Computed values

Formula, Space group, System, Method, Remark, E_f [eV]
V5Ga3, I-4m2, "neutral vanadium vacancy (next to 6 Ga and 6 V), 32-atom host supercell, V-rich regime", DFT-PBEsol, -, 1.66
GaAl5As4Sb2, P3m1, "neutral As vacancy (site 3 of 4), 48-site supercell, all Δμ = 0 relative to the elemental phases", SCAN+rVV10, doubtful: it includes the strain energy of another functional's geometry, 4.32